Computed values

H-covered Si(001)-2×1, band of the scissor of GeH2 bonded to two Si (one mode per cell) at the reacting site before the step H* + H* → H2(g) (with both atoms from the first of two neighbouring top atoms that aren't dimerised (SiH-H and GeH-H); each site atom also has an outer H), 2.4 nm² cell
functional: r2SCAN+rVV10
ω_harm: 844 1/cm
ν̃_harm with H replaced by ²H: 601 1/cm

gaseous Ir(allyl)(CO)3, name: (allyl)tricarbonyliridium
functional: ωB97M-V without VV10//ωB97X-D3(BJ)
remark: not checked against measurements
orientationally averaged static electronic polarizability: 17.4 Å³

initially bare Ge(100), with buckled dimers (p(2×2)), after adsorbing 6.3 H per nm², reaction 1/2 H2(g) → H(surface), 1.28 nm² cell
functional: (RPA+rSE)@PBEsol//r2SCAN+rVV10
remark: r2SCAN+rVV10 missed its lab check on metals
average ΔE of reaction over the coverage range from zero to the present coverage: -0.60 eV

a Si dangling bond (backed by two Si and one O) near the interface of HfO2/SiO2 on Si(001), 0.6 Å into the Si from interface 1, the upper (001) face of Si against SiO2, total charge -1, reaction: Si-H + H in a bond of the channel → bare Si + H2
functional: HISS
remark: one path at one site in one model; the bonds that change differ from those named; an end point may not be fully relaxed; the same calculation in HSE06 missed its lab check
ΔE_rxn: -1.12 eV

B-substituted AlN in the layered hexagonal phase, kept flat, with B at 8.33% cation-site occupancy, -2% biaxial strain relative to the wurtzite phase's (0001) plane, one Al₄₄B₄N₄₈ SQS cell
functional: GGA-PBEsol
remark: not checked against measurements
unit-cell edge length a: 3.008 angstrom
lattice constant c: 4.740 angstrom

amorphous In-Ga-Zn oxide (In:Ga:Zn = 4:1:1), O atom (bonded to 3 In and 1 Zn at 2.07 to 2.25 Å), defect-free, quenched sample 2
functional: LAK on r2SCAN geometries
remark: such values missed their lab check; a learned potential made the glass; the sign means little, as η is near 1
¹⁷O quadrupole coupling C_Q (eQV_zz/h): -2.27 MHz

adsorbate-free AlN(10-10), ordered monolayer of the thiol C8H18S (R-SH → RS* + H*, R = octyl, H* on a surface anion), 2.59 molecules/nm², 2 per cell
functional: r2SCAN+rVV10 on rev-vdW-DF2 geometries
remark: this kind of calculation missed its lab check; such changes were mostly too negative
ΔWF upon coating (vacuum-level offset, band bending not included): -0.70 eV

amorphous MoO₃ with an OH density of 4.1 nm⁻², as a model of native Mo oxide, reaction Ru(tmm)(CO)3 → Ru(tmm)(CO)2* + CO (Ru(tmm)(CO)3 = tricarbonyl(trimethylenemethane)ruthenium) at a full inhibitor layer of 3-hexyne (bound by hexyne + H* → C6H11*; 2.7 per nm²), less one molecule per cell,, 1.46 nm² supercell, gas pressure 10 Pa
functional: transition-state theory on rev-vdW-DF2//r2SCAN+rVV10
remark: not checked against measurements; an unconfirmed saddle; one patch of a glass that a learned potential made; with estimated vibrations
Arrhenius Ea of the reaction from the adsorbed state at 250 °C: 2.05 eV
log k (base 10, k in s⁻¹) for the surface reaction from the adsorbed state at 250 °C: -6.3
base-10 logarithm of the reverse rate coefficient in s⁻¹ at 250 °C: 10.7
log10 of the reaction probability at 250 °C: -18.0

the gas-phase dissociative ionization e⁻ + ZrF4(SMe2) → ZrF4⁺ + Me2S + 2 e⁻
functional: r2SCAN-D4//ωB97X-D3(BJ)
remark: not checked against measurements
thermodynamic threshold (T = 0 K): 14.19 eV

an isolated pair of neutral Ti and Cs atoms, lowest electronic state found, classical scattering by the repulsive part of the potential, by centre-of-mass energy
functional: scalar-relativistic MP2
remark: not checked against measurements; less sure, as one determinant describes the pair poorly
momentum transfer cross-section σmt at a collision energy of 100 eV: 4.88 Å²
momentum transfer cross-section σmt at a collision energy of 300 eV: 2.95 Å²
momentum transfer cross-section σmt at a collision energy of 1000 eV: 1.50 Å²
momentum transfer cross-section σmt at a collision energy of 3000 eV: 0.766 Å²

the reaction N2H4* → NH2NH* + H* on Mo(110) precovered with 12.5 NH per nm², 1.12 nm² cell
functional: harmonic transition-state theory on RPBE//rev-vdW-DF2
remark: the barrier may be too high, as the path starts above the reactants' lowest state; the reactant is unbound in this method, so this means little
decadic logarithm of the forward rate coefficient in s⁻¹ at 200 °C: 0.0
decadic logarithm of the forward rate coefficient in s⁻¹ at 300 °C: 2.0
decadic logarithm of the forward rate coefficient in s⁻¹ at 400 °C: 3.5

substitutional chlorine impurity (Cl_O) in an amorphous oxide of In and Ga in the atomic ratio 1:1, oxygen site, original nearest neighbors: Ga 1.83 Å, In 2.11 Å, In 2.16 Å
functional: HSE06
remark: a learned potential made the glass; not checked against measurements; one site in one model
(+/-) level's depth below the conduction band minimum: -0.93 eV

Ag grain boundary diffusion along the Σ9 (221)[1-10] symmetric tilt boundary in fcc Au
functional: GGA-PBEsol
remark: the same calculation in r2SCAN missed its lab check
relative energy of substitutional Ag, referenced to the most stable Ag state there: 0.00 eV
relative energy of the substitutional Ag–vacancy pair on Au sites, referenced to the most stable Ag state there: 0.58 eV
energy of interstitial or interstitialcy Ag above the most favourable Ag configuration there: 0.93 eV

β-Si3N4(0001) with 6.0 OH and 6.0 NH per nm², reaction O-H* + Hf(NO3)4 → O-Hf(NO3)3* + HNO3, 1.50 nm² cell
functional: HSE06-D3(BJ)//r2SCAN+rVV10
remark: not checked against measurements; the slab has a lower form
reaction energy from the separated reactants to the adsorbed products: -0.62 eV
reaction energy from the separated reactants to the separated products: -0.10 eV
reaction energy from the separated reactants to the separated products, with the surface annealed: -0.23 eV
ΔE_des (gaseous product): 0.52 eV

the reaction CH3CC* → CH2CC* + H* on Co/Si-terminated CoSi(100)
functional: RPBE//rev-vdW-DF2
transition-state energy relative to the adsorbed reactant: 1.29 eV

Cu (Fm-3m), He migration by the interstitial mechanism, path: the lowest for long-range travel
functional: r²SCAN
remark: the same calculation in PBEsol missed its lab check
migration volume (positive if pressure raises the barrier): -0.3 Å³
dE_m/dε for in-plane biaxial strain, (111) plane (ε > 0 in tension, min. over orientations): -25 meV/%
strain derivative of the migration barrier for biaxial strain in the (111) plane (tensile positive), maximum over orientations: 13 meV/%
strain sensitivity of the diffusion (migration) barrier, ∂Em/∂ε, uniaxial stress along [100], tension positive: 0 meV/%